DFT results

When a complex of germanium replacing silicon and an interstitial hydrogen atom in beta-silicon nitride (spin magnetic moments of 1 and 0 μB in charge states 0 and -1, respectively) is calculated with HSE06 (remark: it has rearranged away from the named sites; one charge is never the lowest (negative U); such values missed their lab check), the relaxation energy (charge 0, from the geometry of charge -1) is 1.03 eV, the Huang Rhys factor (charge 0, from the geometry of charge -1) is 26, the effective phonon energy (charge 0, along the 0/-1 configuration coordinate) is 34 meV, the relaxation energy (charge -1, from the geometry of charge 0) is 1.17 eV, the Huang Rhys factor (charge -1, from the geometry of charge 0) is 30 and the effective phonon energy (charge -1, along the 0/-1 configuration coordinate) is 34 meV.
When gold replacing gallium in zinc-blende gallium(III) arsenide (spin magnetic moments of 3 and 2 μB in charge states +1 and 0, respectively) is calculated with DD-r2SCAN (remark: the spin is unsure; such values missed their lab check), the relaxation energy (charge +1, from the geometry of charge 0) is 0.12 eV, the Huang Rhys factor (charge +1, from the geometry of charge 0) is 11, the effective phonon energy (charge +1, along the +1/0 configuration coordinate) is 11 meV, the relaxation energy (charge 0, from the geometry of charge +1) is 0.13 eV, the Huang Rhys factor (charge 0, from the geometry of charge +1) is 11 and the effective phonon energy (charge 0, along the +1/0 configuration coordinate) is 11 meV.